Computed values

compound  symmetry  case  functional  remark  result
amorphous mixed oxide of indium, gallium and zinc in the atomic proportions 2:3:1  -  Ga atom (with a share of the trapped electrons; neighbours O at 1.83, 1.88 and 1.94 Å; nearest metal Ga at 2.48 Å; 1.69 Å from the defect) at an O vacancy (charge 0; the missing O was bonded to 1 In and 2 Ga; nearest metals Ga at 1.4 Å, Ga at 1.7 Å, In at 2.3 Å, Ga at 3.5 Å and Zn at 3.6 Å)  LAK ΔSCF on r2SCAN geometries  not checked against measurements; a learned potential made the glass  Ga 2p core-level binding energy shift relative to the Ga average in the defect-free film -0.36 eV
the aqueous cleavage of the B-O bond of B(OH)2-OSi(OH)3 (a cluster model of borosilicate glass) by water  -  3 further explicit waters, in pure water, associative path  r2SCAN-D4/SMD//B3LYP-D4  this method missed its lab check  Gibbs free energy of association of the separated reactants into the reactant complex at 25 °C 2.4 kJ mol⁻¹; activation free energy from the separated reactants to the first transition state (B–O bond formation) at 25 °C 34.1 kJ mol⁻¹; free energy of intermediate 1 (adduct) at 25 °C with respect to the separated reactants 25.2 kJ mol⁻¹; relative Gibbs energy of TS2 (hydrogen transfer, 25 °C, separated reactants as zero) 32.3 kJ mol⁻¹; ΔG(IM2) relative to isolated reactants (adduct, T = 25 °C) 30.9 kJ mol⁻¹; Gibbs free energy of TS3 (B-O bond cleavage and H transfer) relative to the separated reactants at 25 °C 41.6 kJ mol⁻¹
amorphous mixed oxide of indium, gallium and zinc in the atomic proportions 2:2:1  -  O atom (bonded to 2 In and 2 Ga at 1.88 to 2.45 Å), quenched sample no. 6, free of defects  r²SCAN  such values missed their lab check; a learned potential made the glass  ¹⁷O C_Q 4.44 MHz; asymmetry parameter of the nuclear quadrupole interaction 0.55
dissociation of SbF4 into SbF3 and F in the gas phase  -  -  PBE0-D3(BJ)//ωB97X-D3(BJ)  not checked against measurements  ΔE_diss(0 K) 1.66 eV
HCl on a suspended single layer of WS2  -  molecular adsorbate, areal density 0.72 nm⁻²  RPA@PBEsol//r2SCAN+rVV10  not checked against measurements  adsorption energy, negative when adsorption is favourable -0.10 eV
the gas-phase reaction Hf(NMe2)4(C2H4) → Hf(NMe2)4 + C2H4  -  -  PBE0-D3(BJ)  a ligand is only loosely held  shortest Hf-C bond length to the leaving ligand in the reactant 4.258 angstrom; largest Hf-C separation between the centre and the leaving ligand in the reactant 4.428 angstrom; total Mayer-Wiberg bond order to the leaving ligand 0.00; net charge on the dissociating ligand in the undissociated reactant from Bader analysis 0.00 e; ΔE_elec for dissociation into unrelaxed fragments 20 kJ mol⁻¹
tetragonal KNb4O6  P4/mmm, No. 123  r²SCAN geometry  HSE06 + Boltzmann transport with a constant mean free path  the same calculation in r2SCAN missed its lab check  effective carrier density derived from the magnitude of the averaged Hall coefficient at 295 K 2.37 ×10²² cm⁻³; Hall mobility per nm of mean free path at 295 K 1.14 cm² V⁻¹ s⁻¹
bare ruthenium(0001)  -  reaction Si(nBu)(OH)3 → C4H11O3Si* + H* (by C-H scission; Si(nBu)(OH)3 = butyltrihydroxysilane), A = 1.01 nm² per cell  r2SCAN+rVV10  crowded by its periodic images  C–H separation at the saddle point for the bond that breaks 1.50 angstrom; lower bound on the saddle-point imaginary frequency 931 cm⁻¹
zinc blende Ge0.5Si0.5  -  tantalum incorporated on the germanium sublattice  r²SCAN  -  closest tantalum–silicon distance, charge state +1 2.45 angstrom; tantalum displacement from the lattice site in the +1 charge state 0.84 angstrom; closest tantalum–silicon distance, charge state 0 2.48 angstrom; tantalum displacement from the lattice site in the 0 charge state 0.16 angstrom; closest tantalum–silicon distance, charge state -1 2.46 angstrom; tantalum displacement from the lattice site in the -1 charge state 0.07 angstrom
a-SiO2 (4.1 OH/nm²)  -  reaction O-H* + Hf(OtBu)4 → O-Hf(OtBu)3* + tBuOH (Hf(OtBu)4 = tetrakis(tert-butoxo)hafnium) at a full inhibitor layer of acetic acid (bound by AcOH + OH* → C2H3O2* + H2O; 3.4 per nm²), less one molecule per cell,, 1.45 nm² periodic slab, gas held at 10 Pa  transition-state theory on HSE06-D3(BJ)//r2SCAN+rVV10  not checked against measurements; one patch of a glass that a learned potential made; the separated products may be too high; the slab has a lower form; with estimated vibrations  Arrhenius activation energy for desorption of the gaseous product at 250 °C 0.35 eV; log10 of the first-order rate constant for desorption of the gaseous product in s⁻¹ at 250 °C 12.1
hexagonal BN  -  sulfur incorporated on the nitrogen sublattice  r2SCAN+rVV10  -  number of unpaired electrons in the +1 charge state 0.0; number of unpaired electrons in the 0 charge state 1; number of unpaired electrons in the -1 charge state 0.0; μ_S in the PAW sphere at defect charge state q = 0 0.03 Bohr magnetons
gaseous Zr(NMe2)3(O2CH)  -  -  PBE0-D3(BJ)  -  dipole moment 0.72 D; highest occupied molecular orbital (HOMO) energy -6.07 eV; calculated E_LUMO − E_HOMO 5.65 eV; zero point energy 702.9 kJ mol⁻¹; standard molar entropy at 298 K 599 J/(mol K); harmonic frequency of the strongest IR band 2973 cm⁻¹
an O vacancy with added 2 H near the interface of amorphous Al2O3 on β-Ga2O3(-201)  -  1.1 Å into the amorphous Al2O3 from interface 1  r²SCAN  one site in one model; shallow levels aren't counted; the passivant doesn't stay bonded at the defect; a nearby site is lower; a lower state of another sort isn't counted; includes a wider rearrangement of the stack; its depth differs with its charge  stable charge with the Fermi level at the VBM of β-Ga2O3 4 e; stable charge with the Fermi level at the CBM of β-Ga2O3 2 e
bare copper(111)  -  RuO4 adsorbed on a full inhibitor layer of butylamine (bound by BuNH2 → C4H10N* + ½ H2; 6.1 per nm²), less one molecule per cell,, A = 1.48 nm² per cell  transition-state theory on r2SCAN+rVV10  not checked against measurements; with estimated vibrations  molecular desorption activation energy from the local Arrhenius slope at 250 °C 3.57 eV; log10 of the prefactor of molecular desorption in s⁻¹ at 250 °C 17.0; log10 of the molecular desorption rate constant in s⁻¹ at 150 °C -25.6; log10 of the molecular desorption rate constant in s⁻¹ at 250 °C -17.4; log10 of the molecular desorption rate constant in s⁻¹ at 350 °C -11.9
a-InGaO (In:Ga = 2:1)  -  Ga atom (neighbours O at 1.82, 1.82, 1.83 and 1.95 Å; nearest metal In at 3.08 Å), quenched sample no. 2, free of defects  r2SCAN ΔSCF  not checked against measurements; a learned potential made the glass  Ga 2p core-level binding energy shift relative to the Ga average in the defect-free film -0.03 eV
Al  Fm-3m  H-S pair (interstitial H and S off-centre on a vacant Al site), 108-site supercell, 2.52 Å apart, sharing no host neighbours, H beside 3 Al, S beside 3 Al  PBEsol on rescaled r2SCAN geometries  not checked against measurements; takes r2SCAN's k-mesh correction, which is too large for this functional; may include binding to the vacancy beside S  binding energy E_b (positive values indicate an attractive interaction) 0.292 eV
crystalline germanium (Fd-3m) doped to 1.4×10²¹ cm⁻³ with substitutional tin (3.12 atomic percent)  -  neutral dopants arranged periodically, fixed undoped r2SCAN cell, without spin-orbit interaction, E_c evaluated at L  r²SCAN  not checked against measurements  zone-folding-corrected conduction-band group velocity relative to the undoped band's, at the Fermi level that one electron per dopant would give 1; conduction-band unfolding weight at the nominal Fermi energy for one electron per impurity 98 %; Sn character of the conduction band at the Fermi level corresponding to one electron per dopant 2.8 %; contribution of the replaced host atom to the conduction band before doping, at the Fermi level for one electron per dopant 3.1 %
isolated neutral O–Tc atom pair  -  head-on approach along the lowest potential curve found, at the stated c.m. energy  scalar-relativistic MP2  not checked against measurements  r_min at 1000 eV 0.4397 angstrom
gas-phase dissociative electron attachment e⁻ + Ir(EtCp)(CO)2 → Ir(CO)2⁻ + EtCp  -  -  ωB97M-V//ωB97X-D3(BJ)  not checked against measurements; far from the other functionals  thermochemical threshold at 0 K 2.42 eV
electron-impact cracking of SiCl2Br gas to SiCl2⁺ + Br + 2e⁻  -  -  B2GP-PLYP-D3(BJ)//ωB97X-D3(BJ)  not checked against measurements  thermochemical threshold at 0 K 11.67 eV
gas-phase DEA reaction SnOBr + e⁻ → SnBr⁻ + O  -  -  PBE0-D3(BJ)//ωB97X-D3(BJ)  not checked against measurements  thermochemical threshold at 0 K 1.90 eV
IrO(acac)(ads) → IrO(ads) + acac(ads) on Ir(111)  -  acac: acetylacetonate  harmonic transition-state theory on rev-vdW-DF2  this method missed its lab check on barriers; DFT didn't follow the whole path; the saddle is mainly another motion than the bond's breaking  log10 k_fwd (s⁻¹) at 200 °C 7.4; log10 k_fwd (s⁻¹) at 300 °C 8.3; log10 k_fwd (s⁻¹) at 400 °C 9.0; 300 °C reverse rate constant per site at unit coverages, log10(k/s⁻¹) 4.0
low-density amorphous InGaZnO4 (4.75 g/cm³)  -  O atom (of a hydroxyl; neighbours Zn at 1.94 Å (which has 4 O), Zn at 2.13 Å (3 O), In at 2.17 Å (6 O); H at 0.972 Å; 0.97 Å from the defect) at interstitial H (charge -1; as a hydroxyl; nearest metals Zn at 2.4 Å, In at 2.5 Å, Zn at 2.5 Å, Zn at 2.9 Å and Ga at 3.1 Å)  LAK on r2SCAN geometries  such values missed their lab check; a learned potential made the glass; metals trap two of the electrons, and in HSE06 such forms are almost never as stable as charge +1  ¹⁷O C_Q -6.44 MHz; asymmetry parameter of the nuclear quadrupole interaction 0.40
Pd(110) + 18.7 Cl/nm² (adsorbed on the bare surface)  -  reaction 1/2 Cl2(g) → Cl(surface), surface area of 0.86 nm² per cell  RPBE//r2SCAN+rVV10  r2SCAN+rVV10 missed its lab check; a rebuilt layer, which a real surface needn't reach; its electronic state is in doubt; r2SCAN+rVV10's magnetism here may be an artefact  mean energy of reaction for building up this coverage from zero -0.76 eV; mean energy of reaction for raising the coverage from 14.0 per nm² to this value -0.39 eV
SiO2 on the polar faces of GaN  -  Ga atom (bonded to 3 N at 1.93 to 1.94 Å; 2.0 Å from the defect's centre; 5.9 Å into the GaN from the interface at the Ga face (0001) of GaN) at an N vacancy (charge +1; 5.9 Å into the GaN from the interface at the N face (000-1) of GaN) in a stack  HSE06  one small model of the interface  q_Ga (IAO, ground state) 0.69 e
breakup of surface-bound CNH2 into an adsorbed CNH fragment and one hydrogen adatom on the scandium/silicon-terminated (010) face of ScSi (c the shortest axis, b the longest)  -  -  optB88-vdW//rev-vdW-DF2  the same calculation in rev-vdW-DF2 missed its lab check; the program warned about an electronic state  activation energy from the adsorbed reactant 0.90 eV
a-GaZnO (Ga:Zn = 2:1)  -  O atom (bonded to 1 Ga and 2 Zn; 3.16 Å from the defect) at an O vacancy holding one H (charge +1; as H on metal; the missing O was bonded to 3 Ga; nearest metals Ga at 1.8 Å, Ga at 2.0 Å, Ga at 2.3 Å, Zn at 3.2 Å and Ga at 3.3 Å)  LAK on r2SCAN geometries  such values missed their lab check; a learned potential made the glass  ¹⁷O C_Q -3.91 MHz
the aqueous conversion of [Cu(OH)(H2O)5]²⁺ (octahedral, triplet) to [Cu(OH)(H2O)4]²⁺ (square pyramidal, triplet)  -  balanced by liquid water  r2SCAN-D4/SMD//B3LYP-D4 with no outer waters  not checked against measurements; a ligand is largely a radical, so the oxidation state is only formal  standard Gibbs free energy change at 25 °C -8.6 kJ mol⁻¹
HfF4 (amorphous)  -  reaction Hf* + 4 F* + 2 Zn(C2H5)2(g) → Hf vacancy + HfF2(C2H5)2(g) + 2 ZnF(C2H5)(g) at a top Hf atom (originally bonded to 6 F), surface area of 1.39 nm² per cell  HSE06-D3(BJ)//r2SCAN+rVV10  r2SCAN+rVV10 missed its lab check on which materials etch; one site of one small amorphous model  net reaction energy per atom removed 4.91 eV
interface between Si4O5N2 and Si(001)  -  Si dangling bond (backed by three Si, a centre of the Pb family) near the interface, 0.9 Å into the Si from interface 1, total charge +1, reaction: among the atoms of Si-H + H in a bond of the channel, a step that breaks Si-H and Si-H and forms Si-Si and H-H  r²SCAN  one path at one site in one model; the end is hardly a minimum; the end differs between HSE06 and r2SCAN; a lower spin state wasn't relaxed; the same calculation in HSE06 missed its lab check  energy difference between final and initial states, E_f − E_i 1.12 eV
gaseous BeCl  -  name: beryllium monochloride  PBE0-D3(BJ)//ωB97X-D3(BJ)  not checked against measurements  first vertical ionization energy 8.88 eV; adiabatic IP 8.79 eV; vertical first electron affinity 0.96 eV; adiabatic electron affinity EA_ad 1.05 eV; anion vertical detachment energy 1.19 eV
a-GaZnO (Ga:Zn = 1:2)  -  Zn atom (with a share of the trapped electrons; neighbours O at 1.95, 1.98 and 1.98 Å; nearest metal Zn at 2.59 Å; 2.32 Å from the defect) at interstitial H (charge -1; as a hydroxyl; nearest metals Zn at 2.3 Å, Zn at 2.4 Å, Ga at 2.6 Å, Ga at 2.6 Å and Ga at 2.9 Å)  HSE06 ΔSCF on r2SCAN geometries  not checked against measurements; a learned potential made the glass; metals trap two of the electrons, and in HSE06 such forms are almost never as stable as charge +1; without the cell's charged background, about 0.2 eV higher per unit of positive charge  Zn 2p core-level binding energy shift relative to the Zn average in the defect-free film 0.27 eV